DFT results

DFT-PBEsol run on cubic BaMg₃Se₄ (space group #221) finished: volume = 25 Å³ per atom
DFT-HSE06 run on tetragonal ordered Cd₀.₅Zn₀.₅SiAs₂ (space group #82), -1% biaxial strain in the (100) plane finished: volume = 23 Å³ per atom